DFT results

| Formula | System | Theory | Result |
|---|---|---|---|
| transition state for the gas-phase protolysis reaction SiH2Br2 + H2 → SiH3Br + HBr | singlet path | ωB97X-D3(BJ) | breaking Si–Br bond length 2.60 angstrom; Mayer bond index of the breaking Si···Br bond 0.64; hydrogen–hydrogen separation in the breaking bond 0.90 angstrom; breaking H···H Mayer bond order 0.46; d(Si–H) of the forming bond 1.68 angstrom; Mayer bond order (MBO) of the Si–H bond being formed 0.42 |
| the intermediate in the aqueous cleavage of the Si-Br bond of Si(SiH3)3-Br (a cluster model of silicon after a halogen's etch) by F⁻ | 6 further explicit waters, etchant at 1 mol/L, associative path; at this point: adduct | B3LYP-D4/C-PCM | Si-Br bond distance (bond to the leaving group) 2.895 angstrom; Si–F bond distance (new bond) 1.738 angstrom; entering group–reaction centre–leaving group bond angle 180 ° |